First-principles data

Formula	Method	Unit-cell edge length a [Å]	c-axis length [Å]	lab value
rutile-type nickel(II) fluoride	OFR2	4.628	3.058	a = 4.651, c = 3.084 Å (tetragonal)